ZnIn$_{2}$Te$_{4}$ (No. 82)
functional: DD-RSH-CAM with spin-orbit coupling
calculated bandgap difference (lowest direct − fundamental, DD-RSH-CAM): 0.00 eV

ZnInGaSnAs$_{2}$P$_{2}$ (No. 1)
functional: DD-RSH-CAM with spin-orbit coupling
calculated bandgap difference (lowest direct − fundamental, DD-RSH-CAM): 0.00 eV

CuZnGa2Si3BN8 (Pc)
functional: DD-RSH-CAM with spin-orbit coupling
calculated bandgap difference (lowest direct − fundamental, DD-RSH-CAM): 0.05 eV

NaSbTe2 (Fd-3m)
functional: DD-RSH-CAM with spin-orbit coupling
calculated bandgap difference (lowest direct − fundamental, DD-RSH-CAM): 0.15 eV

RbBa$_{2}$Sr$_{2}$Ca$_{2}$H$_{5}$S$_{4}$ (No. 12)
functional: DD-RSH-CAM with spin-orbit coupling
calculated bandgap difference (lowest direct − fundamental, DD-RSH-CAM): 0.00 eV

ZnSnP$_{2}$ (No. 26)
functional: DD-RSH-CAM with spin-orbit coupling
calculated bandgap difference (lowest direct − fundamental, DD-RSH-CAM): 0.00 eV

Li$_{2}$HgSiO$_{4}$ (No. 62)
functional: DD-RSH-CAM with spin-orbit coupling
calculated bandgap difference (lowest direct − fundamental, DD-RSH-CAM): 0.59 eV

Sc$_{2}$IF$_{5}$ (No. 127)
functional: DD-RSH-CAM with spin-orbit coupling
calculated bandgap difference (lowest direct − fundamental, DD-RSH-CAM): 0.00 eV

Ba$_{2}$CdAs$_{2}$ (No. 36)
functional: DD-RSH-CAM with spin-orbit coupling
calculated bandgap difference (lowest direct − fundamental, DD-RSH-CAM): 0.00 eV